Calculated properties

Task: estimate the WC result for CaAlIn [I4/mmm, no. 139] (remark: doubtful: it includes the strain energy of another functional's geometry).
Answer: formation energy -0.31 eV/atom